- 4H-SiC, C vacancy paired with a vanadium substitutional on Si, 4H polytype, charge -2, spin 1/2, on the hexagonal site of C and the quasi-cubic site of Si, about Cs symmetry, nucleus: V with 3 C at 2.12 to 2.26 Å and 3 Si at 2.49 to 2.59 Å, part of the defect and with the most spin: PBEsol on HSE06 geometries (remark: not checked against measurements) ⁵¹V nuclear quadrupole coupling constant (NQCC) 6.00 MHz
- gaseous ZnH(SiMe3), name: hydrido(trimethylsilyl)zinc: binary-encounter-Bethe (BEB) theory on G0W0 levels//ωB97X-D3(BJ) (remark: not checked against measurements) electron energy at the peak of the ionisation cross section 70 eV
- Pbcn-phase HfO2, clamped to the polar phase's (101) plane at +3% biaxial strain, in its own lowest orientation: r2SCAN meta-GGA (remark: not checked against measurements) smallest pseudocubic lattice constant 4.926 angstrom, intermediate pseudocubic lattice parameter 5.181 angstrom, long-axis lattice parameter of the pseudocubic cell 5.711 angstrom
- amorphous In-Ga-Zn oxide (In:Ga:Zn = 1:3:6), Zn atom (bonded to 4 O; 3.60 Å from the defect) at interstitial H (charge -1; as H on metal; nearest metals Zn at 1.6 Å, Zn at 1.9 Å, Zn at 2.7 Å, Ga at 2.9 Å and Zn at 3.3 Å): r2SCAN meta-GGA (remark: not checked against measurements; a learned potential made the glass; usually not the lowest form at this charge; includes a lasting rearrangement of the glass; without the cell's charged background, about 0.2 eV higher per unit of positive charge; with the core hole its sign may differ) initial-state Zn 1s binding energy relative to the average for zinc in the defect-free film 0.16 eV, initial-state Zn 1s core-level binding energy shift relative to the same atom in the defect-free structure 0.01 eV